DFT results

crystal	method	remark	result	observed
F-43m ZnS(110) on I-42d CuGaS2(110)	r2SCAN+rVV10 with HSE06 band edges	this method missed its lab check	band offset CBM(ZnS) − CBM(CuGaS₂) 0.31 eV	-
gallium phosphide (110) on gallium arsenide (110)	HSE06 hybrid DFT	this method missed its lab check	band offset CBM(GaP) − CBM(GaAs) 0.29 eV	-
aluminum phosphide (110) on cubic zinc sulfide (110)	r2SCAN+rVV10 with HSE06 band edges	this method missed its lab check	band offset CBM(AlP) − CBM(ZnS) -0.41 eV	-
indium arsenide (110) on copper gallium telluride (110)	r2SCAN+rVV10 with dielectric-dependent hybrid r2SCAN band edges	this method missed its lab check	band offset CBM(InAs) − CBM(CuGaTe₂) -1.12 eV	-
cubic zinc sulfide (110) on copper aluminum diselenide (110)	r2SCAN+rVV10	this method missed its lab check	band offset CBM(ZnS) − CBM(CuAlSe₂) -0.09 eV	-
germanium(100) on silicon(100), lattice match 2	r2SCAN+rVV10 with dielectric-dependent hybrid r2SCAN band edges	this method missed its lab check	band offset CBM(Ge) − CBM(Si) 0.24 eV	the interface of Si with Ge: conduction band offset = 0.23 eV (in size, 298 K, n-Ge on p-Si heterojunction, capacitance-voltage)
silicon(110) on copper indium sulfide (110)	r2SCAN+rVV10	this method missed its lab check	band offset CBM(Si) − CBM(CuInS₂) 0.47 eV	-
cubic cadmium selenide (110) on indium arsenide (110)	r2SCAN+rVV10 with dielectric-dependent hybrid r2SCAN band edges	this method missed its lab check	band offset CBM(CdSe) − CBM(InAs) 0.45 eV	-
F-43m ZnTe(100) on F-43m InP(100), fit 2	r2SCAN+rVV10	this method missed its lab check	band offset CBM(ZnTe) − CBM(InP) 1.18 eV	-
F-43m GaAs(110) on I-42d CuInS2(110)	HSE06 hybrid DFT	this method missed its lab check	band offset CBM(GaAs) − CBM(CuInS₂) 0.66 eV	-
beryllium telluride (100) on aluminum arsenide (100), lattice match 2	HSE06 hybrid DFT	this method missed its lab check	band offset CBM(BeTe) − CBM(AlAs) 1.13 eV	-
zinc selenide (100) on gallium phosphide (100), lattice match 2	r2SCAN+rVV10 with HSE06 band edges	this method missed its lab check	band offset CBM(ZnSe) − CBM(GaP) 0.00 eV	-
Fm-3m LiF(100) on Fd-3m Ge(100)	r2SCAN+rVV10 with dielectric-dependent hybrid r2SCAN band edges	this method missed its lab check	band offset CBM(LiF) − CBM(Ge) 6.72 eV	-
cubic cadmium sulfide (110) on gallium arsenide (110)	HSE06 hybrid DFT	this method missed its lab check	band offset CBM(CdS) − CBM(GaAs) -0.65 eV	-
F-43m AlAs(110) on I-42d CuGaSe2(110)	r2SCAN+rVV10	this method missed its lab check	band offset CBM(AlAs) − CBM(CuGaSe₂) 0.66 eV	-
F-43m BN(110) on Fd-3m C(110), fit 2	r2SCAN+rVV10 with dielectric-dependent hybrid r2SCAN band edges	this method missed its lab check	band offset CBM(BN) − CBM(C) -0.77 eV	-
copper aluminum ditelluride (110) on aluminum antimonide (110)	r2SCAN+rVV10 with dielectric-dependent hybrid r2SCAN band edges	this method missed its lab check	band offset CBM(CuAlTe₂) − CBM(AlSb) 0.34 eV	-
F-43m GaP(100) on F-43m ZnS(100), fit 2	HSE06 hybrid DFT	this method missed its lab check	band offset CBM(GaP) − CBM(ZnS) -0.48 eV	-
aluminum phosphide (110) on copper indium sulfide (110)	HSE06 hybrid DFT	this method missed its lab check	band offset CBM(AlP) − CBM(CuInS₂) 0.68 eV	-
P63mc ZnO(0001)A on Fd-3m Si(111), fit 2	HSE06 hybrid DFT	this method missed its lab check	band offset CBM(ZnO) − CBM(Si) 0.43 eV	-
F-43m BeTe(110) on F-43m ZnS(110)	r2SCAN+rVV10 with HSE06 band edges	this method missed its lab check	band offset CBM(BeTe) − CBM(ZnS) 0.70 eV	-
indium phosphide (110) on beryllium telluride (110)	r2SCAN+rVV10 with dielectric-dependent hybrid r2SCAN band edges	this method missed its lab check	band offset CBM(InP) − CBM(BeTe) -1.23 eV	-
copper aluminum disulfide (110) on cubic zinc sulfide (110)	HSE06 hybrid DFT	this method missed its lab check	band offset CBM(CuAlS₂) − CBM(ZnS) 0.42 eV	-
strontium fluoride (110) on gallium arsenide (110)	r2SCAN+rVV10	this method missed its lab check	band offset CBM(SrF₂) − CBM(GaAs) 1.31 eV	-